a-Ga-Zn-O (cation ratio Ga:Zn = 2:1), Ga atom (neighbours O at 1.82, 1.83, 1.88 and 1.89 Å; nearest metal Zn at 2.85 Å; 3.8 Å from the defect) at interstitial H (charge +1; as a hydroxyl; nearest metals Ga at 2.3 Å, Zn at 2.6 Å, Zn at 2.6 Å, Ga at 3.0 Å and Zn at 3.3 Å); HSE06 ΔSCF on r2SCAN geometries (remark: not checked against measurements; a learned potential made the glass; without the cell's charged background, about 0.2 eV higher per unit of positive charge); Ga 2p XPS binding energy shift vs. the mean over Ga atoms in the defect-free film 0.30 eV